First-principles data

According to PBEsol+U, MgCd2ZnTe2Se2 (space group P1) has a hole effective mass m$_{h}$* harmonically averaged over directions of 0.238 mₑ.
According to PBEsol, the (11$\bar{2}$0) Al$_{2}$Hf$_{4}$CN surface (space group P$\bar{3}$m1, No. 164) (thickness t = 4.8 Å) has an E$_{surf}$ of 2.4 J/m².